crystal & space group & system & functional & remark & highest Γ-point phonon frequency [cm-1] \\
\hline
Pb4SiGe5 & Cm & - & PET-OMat-S (machine-learned potential) & without LO-TO splitting & 326 \\
B6O & R-3m & at 4 GPa & GGA-PBEsol & without LO-TO splitting & 1177 \\
In4Se5S & Cm & +2.4% uniaxial strain along [010] & PET-OMat-S+D3(BJ) (machine-learned potential) & without LO-TO splitting & 278 \\
Sn2Pd & Fm-3m & - & GGA-PBEsol & without LO-TO splitting & 142 \\
CdNaCsO2 & C2/m & - & CAM-B3LYP & without LO-TO splitting & 475 \\
Cu2InGaS4 & I-4 & +1.5% uniaxial strain along [110], other dimensions held & HSE & without LO-TO splitting & 339 \\
Ba3Ca & Fm-3m & - & GGA-PBEsol & without LO-TO splitting & 109 \\
NaRb5O2Te & P4/mmm & - & SevenNet-l3i5 (machine-learned potential) & without LO-TO splitting & 404 \\
Al2Ga2P3Sb & P3m1 & - & PET-OMAD-S (machine-learned potential) & without LO-TO splitting & 424 \\
RuCaN & P42/mmc & - & HSE & without LO-TO splitting & 710 \\
Hg5S4Te & R3m & - & MACE-MPA-0+D3(BJ) (machine-learned potential) & without LO-TO splitting & 264 \\
ZrTaV10 & C2/m & - & MACE-MPA-0 (machine-learned potential) & without LO-TO splitting & 244 \\
Al2NP & Pmm2 & - & MACE-MPA-0 (machine-learned potential) & without LO-TO splitting & 663 \\
Cu2V3 & I4/mmm & at 4 GPa & GGA-PBEsol & without LO-TO splitting & 327 \\
SnGe5N8 & F-43m & -1.6% biaxial strain in the (001) plane & GGA-PBEsol & without LO-TO splitting & 900 \\
Cr2Ti & Fd-3m & +1.12% shear strain between [001] and [110] & HSE12 & without LO-TO splitting & 409 \\